Within DFT (PBE), tetragonal ordered W0.5Mo0.5O3 (space group #99) (-1% (001) biaxial strain) (remark: doubtful) is found to have a strain perpendicular to the (001) plane of 1.510 %. Within DFT (PBEsol), Na2Zn2SiSe (space group P4mm) (+1.5% biaxial strain in the (001) plane) is found to have a strain perpendicular to the (001) plane of -0.958 %. CaHfNi2C2 (space group P-4m2) (-2% biaxial strain in the (001) plane) was studied in DFT-LDA, where its strain perpendicular to the (001) plane equals 1.206 %. Within DFT (PBEsol), Al5PAs4 (space group I-4) (-3% biaxial strain in the (001) plane) is found to have a strain perpendicular to the (001) plane of 2.949 %. Within DFT (PBE), tetragonal ordered Hf0.25Zr0.75O2 (space group #121) (-1.2% (001) biaxial strain) is found to have a strain perpendicular to the (001) plane of 0.555 %. tetragonal La3FeAl2O9 (space group #123) (+1.6% (001) biaxial strain) was studied in DFT (PBEsol), where its strain perpendicular to the (001) plane equals -1.107 %. Within DFT (PBEsol), tetragonal ordered Cd0.5Zn0.5O (space group #115) (-2.4% (001) biaxial strain) is found to have a strain perpendicular to the (001) plane of 3.607 %. Within DFT (PBEsol), tetragonal BaLaCo2O6 (space group #123) (-2% (001) biaxial strain) is found to have a strain perpendicular to the (001) plane of 2.691 %. tetragonal YVAs2 (space group #123) (+3% (001) biaxial strain) was studied in DFT (PBEsol), where its strain perpendicular to the (001) plane equals -0.587 %. Within DFT (PBE), tetragonal HfZrTi2O8 (space group #82) (+1.2% (001) biaxial strain) is found to have a strain perpendicular to the (001) plane of -0.902 %. Mg3MnTe4 (space group P-4m2) (+1.5% biaxial strain in the (001) plane) was studied in DFT (PBE), where its strain perpendicular to the (001) plane equals -2.022 %. Within DFT (PBE), tetragonal RuCoNi2Si8 (space group #99) (-1% (001) biaxial strain) is found to have a strain perpendicular to the (001) plane of 1.226 %.